Simulation summary

When a CaIr2SiGe(100) slab (I4mm, #107) (4.1 Å thick layer) is calculated with r2SCAN, the mean NN distance is 2.474 Å, the geometric slab thickness excluding atomic radii is 2.687 Å and the shortest interatomic distance is 2.306 Å.
We ran PBEsol on a GaAl5(11-20) slab (P-6m2, #187) (8.5 Å thick layer) and found that its mean NN distance is 2.723 Å, its geometric slab thickness excluding atomic radii is 7.009 Å and its shortest interatomic distance is 2.665 Å.
When a Fe3B2(101) slab (P4/mbm, #127) (7.5 Å thick layer) is calculated with PBEsol, the mean NN distance is 1.974 Å, the geometric slab thickness excluding atomic radii is 6.741 Å and the shortest interatomic distance is 1.778 Å.
When an Au4In2Sb(11-20) slab (R-3m, #166) (3.6 Å thick layer) is calculated with PBEsol, the mean NN distance is 2.717 Å, the geometric slab thickness excluding atomic radii is 2.956 Å and the shortest interatomic distance is 2.690 Å.
We ran PBEsol on a slab cut parallel to the (100) plane of Ti2RuSi2 (ca. 9 Å thick, in the ordered crystal's own setting, outermost Ti sites occupied by Hf) and found that its mean NN distance is 2.478 Å, its vertical height h between the lowest and highest atoms is 8.170 Å and its substituent–host NN distance in the slab is 2.683 Å.
We ran r2SCAN on a TiV5(100) slab (Cmmm, #65) (6.4 Å thick layer) and found that its mean NN distance is 2.535 Å, its geometric slab thickness excluding atomic radii is 4.278 Å and its shortest interatomic distance is 2.496 Å.
When the (11-20) surface of GaAl4P2As3 (R3m) (4.0 Å film) is calculated with HSE06, the mean NN distance is 2.341 Å, the geometric slab thickness excluding atomic radii is 2.538 Å and the shortest interatomic distance is 2.284 Å.
When a Cu8Al3(100) slab (C2/m, #12) (8.0 Å thick layer) is calculated with r2SCAN, the mean NN distance is 2.502 Å, the geometric slab thickness excluding atomic radii is 7.234 Å and the shortest interatomic distance is 2.440 Å.
We ran r2SCAN on a Sc6Au5Ga(010) slab (Cmmm, #65) (14.3 Å thick layer) and found that its mean NN distance is 2.837 Å, its geometric slab thickness excluding atomic radii is 12.06 Å and its shortest interatomic distance is 2.775 Å.
When a two-dimensional crystal of In2S3 (Pbam, #55) (1-layer slab) is calculated with r²SCAN+D3(BJ), the mean NN distance is 2.489 Å, the vertical height h between the lowest and highest atoms is 3.452 Å, the a-axis lattice constant is 3.776 Å and the b-axis length is 11.80 Å.
We ran PBEsol on a FeCoGaSi(110) slab (F-43m, #216) (3.9 Å thick layer) and found that its mean NN distance is 2.386 Å, its geometric slab thickness excluding atomic radii is 2.733 Å and its shortest interatomic distance is 2.334 Å.
We ran PBEsol on the (11-20) surface of CoNiCu2 (R-3m) (6.2 Å film) and found that its mean NN distance is 2.378 Å, its geometric slab thickness excluding atomic radii is 4.907 Å and its shortest interatomic distance is 2.272 Å.
We ran r2SCAN on a Ba3Sr(100) slab (C2/m, #12) (9.2 Å thick layer) and found that its mean NN distance is 4.439 Å, its geometric slab thickness excluding atomic radii is 6.667 Å and its shortest interatomic distance is 4.372 Å.
When a Ta3Ru4Al(11-20) slab (R-3m, #166) (8.7 Å thick layer) is calculated with r2SCAN, the mean NN distance is 2.596 Å, the geometric slab thickness excluding atomic radii is 6.791 Å and the shortest interatomic distance is 2.503 Å.
When the (100) surface of Ra2PdO3 (Immm) (7.9 Å film) is calculated with r2SCAN, the mean NN distance is 2.213 Å, the geometric slab thickness excluding atomic radii is 6.334 Å and the shortest interatomic distance is 2.069 Å.
We ran r2SCAN on a TiVSi4(001) slab (C2/m, #12) (14.2 Å thick layer) and found that its mean NN distance is 2.446 Å, its geometric slab thickness excluding atomic radii is 12.55 Å and its shortest interatomic distance is 2.348 Å.